PBEsol ΔSCF on r²SCAN+rVV10 geometries predicts that a C atom (in C4H12NSi; bonded to N and 3 C) of the adsorbed product of the step O-H* + SiH2(NHtBu)2 → O-SiH2(NHtBu)* + tBuNH2 on OH-terminated α-cristobalite SiO₂(101) bearing 4.9 single Si–OH groups per square nanometer (adsorbed at a surface density of 0.61 × 10¹⁴ per cm²) (remark: its lab check passed, but had no case like this; the product may have lower forms) has a core-level C 1s binding energy (from the vacuum level of the adsorbate-free surface, calibrated to one measured line) of 291.75 eV. r²SCAN ΔSCF on r²SCAN+rVV10 geometries predicts that a C atom (in C6H14N; bonded to 3 H and C; one of 4 alike) of the adsorbed product of the step SiH3(NiPr2) → SiH3* + NiPr2* on bare Ru(0001) (coverage 0.99 per nm²) (remark: its lab check passed, but had no case like this; the product may have lower forms; a charge-transfer final state, so the main line may lie higher) has a core-level C 1s binding energy (from the Fermi level, calibrated to one measured line) of 284.74 eV. PBEsol ΔSCF on r²SCAN+rVV10 geometries gives a C atom (in C7H10Ru; bonded to 3 C and Ru) of the adsorbed product of the step Si-H* + Ru(EtCp)(dmpd) → Si-Ru(EtCp)* + Hdmpd (dmpd = 2,4-dimethylpentadienyl) on H-terminated Si(100)-(2×1) (one H per dimer atom) (adsorbed at a surface density of 0.85 × 10¹⁴ per cm²) (remark: its lab check passed, but had no case like this; the product may have lower forms; less sure, as electrons probably drifted into a level that the hole pulls down) a core-level C 1s binding energy (from the vacuum level of the adsorbate-free surface, calibrated to one measured line) of 289.84 eV. r²SCAN ΔSCF on r²SCAN+rVV10 geometries gives a C atom (bonded to H, 2 C and Ru; one of 4 alike) of intact adsorbed tricarbonyl(1,3-cyclohexadiene)ruthenium on bare TiN(100) (coverage 0.86 per nm²) (remark: its lab check passed, but had no case like this; the hole is probably overscreened in this small cell; a charge-transfer final state, so the main line may lie higher) a core-level C 1s binding energy (from the Fermi level, calibrated to one measured line) of 284.72 eV. PBEsol ΔSCF on r²SCAN+rVV10 geometries gives a C atom (in C13H17HfO; bonded to H, 2 C and Hf; one of 8 alike) of the adsorbed product of the step O-H* + Hf(MeCp)2Me(OMe) → O-Hf(MeCp)2(OMe)* + CH4 on hydroxylated monoclinic HfO2(-111), with 2.3 terminal OH and 2.3 bridging OH per nm² (coverage 0.76 per nm²) (remark: its lab check passed, but had no case like this; the product may have lower forms) a core-level C 1s binding energy (from the vacuum level of the adsorbate-free surface, calibrated to one measured line) of 289.75 eV. RPBE ΔSCF on r²SCAN+rVV10 geometries gives a C atom (in C6H14N; bonded to 3 H and C; one of 4 alike) of the adsorbed product of the step SiH3(NiPr2) → SiH3* + NiPr2* on clean Mo(110) (adsorbed at a surface density of 0.89 × 10¹⁴ per cm²) (remark: its lab check passed, but had no case like this; the product may have lower forms) a core-level C 1s binding energy (from the Fermi level, calibrated to one measured line) of 284.99 eV. r²SCAN ΔSCF on r²SCAN+rVV10 geometries gives a C atom (in C4H10Al; bonded to 3 H and C; one of 2 alike) of the adsorbed product of the step N-H* + AlEt3 → N-AlEt2* + C2H6 on (10-10)-oriented AlN whose outermost Al atoms each carry one NH₂ and whose outermost N atoms each carry one H (adsorbed at a surface density of 1.08 × 10¹⁴ per cm²) (remark: its lab check passed, but had no case like this; the product may have lower forms) a core-level C 1s binding energy (from the vacuum level of the adsorbate-free surface, calibrated to one measured line) of 288.95 eV. PBEsol ΔSCF on r²SCAN+rVV10 geometries predicts that a C atom (in C4H10Ga; bonded to 3 H and C; one of 2 alike) of the adsorbed product of the step O-H* + GaEt3 → O-GaEt2* + C2H6 on hydroxylated α-Al₂O₃(0001) slab carrying 15.3 bridging OH groups per square nanometer of surface (adsorbed at a surface density of 0.73 × 10¹⁴ per cm²) (remark: its lab check passed, but had no case like this; the product may have lower forms) has a core-level C 1s binding energy (from the vacuum level of the adsorbate-free surface, calibrated to one measured line) of 288.75 eV.